DFT results

Compound, Space group, Theory, Remark, ΔEf [eV atom⁻¹]
InGa6P4Sb3, Cm, DFT-PBEsol, -, -0.20
MgLi2GeSe4, I-42m, PET-MAD-S 1.6 (machine-learned potential), -, -1.06
LaBiAl2O6, P-3m1, DFT-HSE06, -, -2.58
Ta2Co3Al3, P4mm, AM05, doubtful: it includes the strain energy of another functional's geometry, -0.28